Simulation summary

1. isolated neutral Ar–Sb atom pair, lowest electronic state located, positive if the negative end points away from Sb: scalar-relativistic r2SCAN dipole moment (0.6 Å apart) -1.70 D, dipole moment (0.7 Å apart) -1.33 D, dipole moment (0.8 Å apart) -0.71 D, dipole moment (0.9 Å apart) -2.78 D, dipole moment (1 Å apart) -3.57 D, dipole moment (1.1 Å apart) -4.26 D
2. fluorosilicate glass (SiOF) with 7% F (modelled as Si36F8O68), reaction Si-F + H2 → Si-H + HF of one molecule with one Si-F bond, at one 1.59 Å bond picked as typical, with the attacked Si bonded to 1 F and 3 O, and the leaving F to 1 Si: PBE0-D3(BJ) on r2SCAN+rVV10 geometries (remark: not checked against measurements; the glass is a bond-switching model) energy of the molecule beside the bond before it reacts (relative to the free gas and the empty glass) -0.11 eV
3. methylated amorphous SiO2 as a model for SiOCH, with 2.8 Si–CH3 nm⁻² and 1.4 OH nm⁻², reaction O-H* + Hf(NMe2)4 → O-Hf(NMe2)3* + HNMe2 (Hf(NMe2)4 = tetrakis(dimethylamido)hafnium), cell footprint 1.45 nm²: r2SCAN+rVV10 (remark: one patch of a glass that a learned potential made; the slab may have a lower form) length of the new Hf-O bond in the product 1.98 Å
4. Ru2Si (Pnma), randomly placed Si vacancies, 6.2 per 100 lattice sites, or 19% of the Si sites: LDA on PBEsol geometries (remark: many defects may have changed form on relaxing; a cell changed shape, which a film might not allow; not fully relaxed) density of states at the Fermi level 0.89 states/(eV atom)
5. SiF dissociation step on Co/Si-terminated CoSi(100) (SiF(a) → F(a) + Si(a)): r2SCAN+rVV10//rev-vdW-DF2 (remark: not checked against measurements; the slab's lower magnetic state isn't used) reaction energy (each species adsorbed separately) 0.15 eV
6. gas-phase dissociative ionization e⁻ + Si(tBu)F2 → Si(tBu)F⁺ + F + 2 e⁻: CCSD(T)//ωB97X-D3(BJ) (remark: not checked against measurements) thermochemical threshold energy at 0 K 13.37 eV
7. TiH(CH3)Cl2/Al3Ti(110) (Al-terminated): rev-vdW-DF2 (remark: this method missed its lab check) formation energy (against Ti(s), CH4(g), HCl(g) and H2(g)) -3.93 eV
8. vitreous Si2N2O, reaction Si-O + H2 → Si-H + H-O of one molecule with one Si-O bond, product, one typical site with d(Si–O) = 1.64 Å and ∠Si–O–Si = 157° before reaction, attacked Si bound to 1 O + 3 N, leaving O to 2 Si: r2SCAN+rVV10 (remark: a learned potential made the glass) Bader charge of the attacked Si 2.98 e, Bader charge of the leaving O -1.48 e, Bader charge of the molecule's attacking H -0.65 e, Bader charge of the transferred H 0.66 e
9. breaking of the W-O bond in a cluster model of WO3, WO2(OH)-OWO2OH, on reaction with F⁻ in the aqueous phase, 3 additional explicit water molecules, 1 M etchant, pathway in which the metal first binds the incoming group: ωB97M-V/C-PCM//B3LYP-D4 (remark: this method missed its lab check; includes the metal's uptake of water; the metal may hold too few waters; forms with a further bridge, which can be much lower, were left out) Gibbs energy of the reactant complex relative to the separated reactants (25 °C) -54.5 kJ/mol, Gibbs energy of the first transition state relative to the separated reactants (W-F forms and H transfer, 25 °C) -31.7 kJ/mol, Gibbs energy of the first intermediate relative to the separated reactants (with the bond whole and a new group other than water on the metal, 25 °C) -110.5 kJ/mol, Gibbs energy of the second transition state relative to the separated reactants (H transfer, 25 °C) -68.6 kJ/mol, Gibbs energy of the second intermediate relative to the separated reactants (with the bond whole and a new group other than water on the metal, 25 °C) -80.9 kJ/mol, Gibbs energy of the third transition state relative to the separated reactants (W-O breaks, 25 °C) -61.6 kJ/mol
10. silicon, osmium interstitial, charge 0, spin 1, about Td symmetry, nucleus: Si with 4 Si at 2.35 to 2.36 Å, 5.95 Å from the atom with the most spin, mean of 12 alike: hybrid DFT (HSE06) (remark: the isotropic part lacks core polarization) isotropic ²⁹Si hyperfine coupling a -3.68 MHz, axial ²⁹Si hyperfine coupling b (A∥ = a + 2b) -0.35 MHz
11. clean β2(2×4) reconstruction of GaAs(001), reaction Ga(C2H5)3(g) → Ga(C2H5)2* + C2H5* (dissociative adsorption) at the two atoms of one dimer (bare As and bare As), for a top dimer in a 2.55 nm² periodic cell: transition-state theory on rev-vdW-DF2//r2SCAN+rVV10 (remark: r2SCAN+rVV10 missed its lab check on barriers) log10 of the rate constant of crossing the barrier in s⁻¹ (from the adsorbed state, 400 °C) 4.3, log10 of the rate constant of crossing the barrier in s⁻¹ (from the adsorbed state, 550 °C) 5.8, log10 of the rate constant of crossing the barrier in s⁻¹ (from the adsorbed state, 700 °C) 6.9
12. initially bare Cu(111), after adsorbing 13.7 S per nm², reaction H2S(g) → S(surface) + H2(g), 0.66 nm² cell: rev-vdW-DF2//r2SCAN+rVV10 (remark: r2SCAN+rVV10 missed its lab check; a rebuilt layer, which a real surface needn't reach) mean reaction energy (from zero up to this coverage) -0.72 eV
13. initially bare bixbyite-type In2O3(111) after O → 2 Cl exchange at 1.7 O sites per nm², reaction O(surface) + 2 HCl(g) → 2 Cl(surface) + H2O(g), simulation cell with a 1.78 nm² cross-section parallel to the surface: RPA@PBEsol//r2SCAN+rVV10 (remark: not checked against measurements) mean reaction energy (from zero up to this coverage) -2.77 eV
14. CoSi2/F/CoSi2 stack (fluorite (111) leads, both Si-terminated, 11.4 F atoms/nm²), lower layer first, close-packed directions parallel, aligned electrodes: DFT (r2SCAN) (remark: this method missed its lab check; an idealized interface; a small or negative work is unsure; a lower structure may exist) work of separation (at the weakest cut) 0.06 J/m²
15. SiI3CH3 adsorbed on the (110) facet of tetragonal-phase MoSi2 terminated by molybdenum and silicon: detailed balance with unit sticking on RPBE//rev-vdW-DF2 (remark: the same calculation in rev-vdW-DF2 missed its lab check on binding energies) log10 of the desorption rate constant in s⁻¹ (200 °C) 5.8, log10 of the desorption rate constant in s⁻¹ (300 °C) 7.8, log10 of the desorption rate constant in s⁻¹ (400 °C) 9.2
16. indium zinc oxide (amorphous, 1 In per 3 Zn), Zn atom (neighbours O at 1.93, 1.93, 1.99 and 2.04 Å; nearest metal Zn at 2.69 Å; 2.54 Å from the defect) at interstitial H (charge 0; as H on metal; nearest metals Zn at 1.7 Å, Zn at 2.1 Å, Zn at 2.5 Å, Zn at 2.8 Å and Zn at 3.1 Å): HSE06 on r2SCAN geometries (remark: a learned potential made the glass; the structure isn't a minimum in HSE06; this form is never the stable one in HSE06) net s spin on the atom (in its PAW sphere) -0.002 electrons, net p spin on the atom (in its PAW sphere) -0.002 electrons, net d spin on the atom (in its PAW sphere) 0.004 electrons